First-principles data

## Zn3Al2As4 [No. 111]
r2SCAN+rVV10 results
atomic volume: 21.0 A^3/atom